Formula	Symmetry	System	Method	Remark	Result	experiment
WMoGe2Si2	#38	-	PBE	-	calculated band gap 0.00 eV	-
C	#166	+2% biaxial strain in (0001), no Poisson relaxation	GFN1-xTB (tight binding)	without LO-TO splitting	highest zone-center phonon 1381 cm⁻¹	unstrained C (diamond, Fd-3m): highest zone-centre phonon = 1332 cm⁻¹ (single crystal, T2g, Raman)
ScIn2AlN4	C2	-	PBEsol	doubtful: it includes the strain energy of another functional's geometry	energy relative to the Pmmm order -26.93 meV/atom	-
LuGa2AlO6	#146	-	PBE	-	hole mass (harmonic mean over directions) 2.657 m_e	-